Calculated properties

BEEF-vdW on rescaled rev-vdW-DF2 geometries gives Pt-doped stepped Rh(211) (one substitutional dopant in the top plane) (remark: the same calculation in rev-vdW-DF2 missed its lab check on pure metals) a substitutional formation energy E_form (Pt supplied by solid platinum, Rh removed to solid rhodium) of -0.42 eV and a segregation energy ΔE_seg referenced to a like site 4.5 Å beneath the surface (negative values favour this site) of -0.38 eV. r²SCAN+rVV10 on rescaled rev-vdW-DF2 geometries predicts that a substitutional I atom in the top layer of Ru(10-10) (I displaced from the lattice site after relaxation) (remark: the same calculation in rev-vdW-DF2 missed its lab check on pure metals; metastable, as the impurity lies lower away from the site) has an I-for-Ru substitutional energy with μ(I) = E(HI, gas) − ½E(H₂, gas) and μ(Ru) = E(solid Ru) per atom of -1.36 eV and a segregation energy ΔE_seg referenced to a like site 4.6 Å beneath the surface (negative values favour this site) of -5.31 eV. r²SCAN+rVV10 on rescaled rev-vdW-DF2 geometries predicts that the Cu(110) slab with a single O-for-Cu substitution at 1.2 Å depth (O displaced from the lattice site after relaxation) (remark: the same calculation in rev-vdW-DF2 missed its lab check on pure metals; metastable, as a structure with a displaced host atom lies lower) has a substitutional formation energy E_f (μ_O from gaseous H₂O minus H₂, μ_Cu from bulk solid Cu) of 0.91 eV and a segregation energy ΔE_seg referenced to a like site 3.7 Å beneath the surface (negative values favour this site) of -1.69 eV. r²SCAN+rVV10 on rescaled rev-vdW-DF2 geometries predicts that substitutional Sn at a top-layer Al site of the Al/Rh-terminated RhAl(110) surface (remark: the same calculation in rev-vdW-DF2 missed its lab check on pure metals) has a Sn-for-Al substitution energy vs. α-Sn(s) and Al(s) of -0.04 eV and a segregation energy ΔE_seg referenced to a like site 4.3 Å beneath the surface (negative values favour this site) of -2.26 eV. r²SCAN+rVV10 on rescaled rev-vdW-DF2 geometries gives the Al-terminated Al₃Ti(110) surface with one Al atom at 1.1 Å depth replaced by Mg (remark: the same calculation in rev-vdW-DF2 missed its lab check on pure metals) a substitutional formation energy E_form (Mg supplied by solid magnesium, Al removed to solid aluminum) of 1.02 eV and a segregation energy ΔE_seg referenced to a like site 4.0 Å beneath the surface (negative values favour this site) of -0.10 eV. BEEF-vdW on rescaled rev-vdW-DF2 geometries predicts that a single O_Si defect 2.5 Å beneath the Si-terminated t-MoSi₂(112) surface (remark: the same calculation in rev-vdW-DF2 missed its lab check on pure metals; metastable, as a structure with a displaced host atom lies over 1 eV lower) has a substitutional formation energy E_f (μ_O from gaseous H₂O minus H₂, μ_Si from bulk solid Si) of 3.26 eV and a segregation energy ΔE_seg referenced to a like site 4.4 Å beneath the surface (negative values favour this site) of -0.40 eV. BEEF-vdW on rescaled rev-vdW-DF2 geometries predicts that the Pt(111) slab with a single Ge-for-Pt substitution at 2.3 Å depth (remark: the same calculation in rev-vdW-DF2 missed its lab check on pure metals) has a substitutional formation energy E_form (Ge supplied by solid germanium, Pt removed to solid platinum) of -0.99 eV and a segregation energy ΔE_seg referenced to a like site 4.6 Å beneath the surface (negative values favour this site) of -0.15 eV. rev-vdW-DF2 gives O_Ru in RuSi(110) (CsCl type, Ru/Si termination, depth 4.2 Å) (O displaced from the lattice site after relaxation) (remark: this method missed its lab check on pure metals) a substitutional formation energy E_f (μ_O from gaseous H₂O minus H₂, μ_Ru from bulk solid Ru) of 3.48 eV. r²SCAN+rVV10 on rescaled rev-vdW-DF2 geometries gives N in place of one Al atom 2.1 Å below the Al/Ni-terminated NiAl(110) surface (N relaxes off the site) (remark: the same calculation in rev-vdW-DF2 missed its lab check on pure metals; metastable, as the impurity lies lower away from the site) an energy change on replacing one aluminum atom with nitrogen drawn from gaseous NH₃ less 3/2 H₂, the removed atom going to solid aluminum of 4.03 eV and a segregation energy ΔE_seg referenced to a like site 4.2 Å beneath the surface (negative values favour this site) of -0.70 eV. RPBE on rescaled rev-vdW-DF2 geometries predicts that Ti in place of one Mo atom 2.3 Å below the stepped Mo(321) surface (remark: the same calculation in rev-vdW-DF2 missed its lab check on pure metals) has a substitutional formation energy E_form (Ti supplied by solid titanium, Mo removed to solid molybdenum) of -0.87 eV and a segregation energy ΔE_seg referenced to a like site 4.0 Å beneath the surface (negative values favour this site) of -0.08 eV. rev-vdW-DF2 predicts that the Al-terminated RuAl(100) surface with one Al atom at 5.8 Å depth replaced by W (remark: this method missed its lab check on pure metals) has a substitutional formation energy E_form (W supplied by solid tungsten, Al removed to solid aluminum) of 0.32 eV. BEEF-vdW on rescaled rev-vdW-DF2 geometries predicts that P substituting for one Si atom in the topmost atomic layer of Si-terminated C54 TiSi₂(111) (lattice constants ordered a < b < c) (remark: the same calculation in rev-vdW-DF2 missed its lab check on pure metals; the clean surface is partly reconstructed) has an energy change on replacing one silicon atom with phosphorus drawn from gaseous PH₃ less 3/2 H₂, the removed atom going to solid silicon of -0.80 eV and a segregation energy ΔE_seg referenced to a like site 4.4 Å beneath the surface (negative values favour this site) of -0.37 eV.